orthorhombic Y₁₁Ag₄In₉ intermetallic (space group Cmmm), (110)-oriented surface by DFT (r2SCAN) => surface energy σ 1.1 J m-2
trigonal ordered Mg₀.₂Zn₀.₈Se (space group P3m1) by r²SCAN, an upper bound => polar well depth 139.1 meV atom⁻¹, barrier height ΔE for switching the polarization from +P to −P 193.5 meV atom⁻¹